Computed values

| formula | case | theory | Hirshfeld charge on the Ir in the product [e] |
|---|---|---|---|
| gas-phase oxidative addition Ir(acac)(cod) + CH₃CH₂I → Ir(C₂H₅)(acac)(cod)I | acac: acetylacetonate, cod: 1,5-cyclooctadiene | ωB97X-D3(BJ) | 0.31 |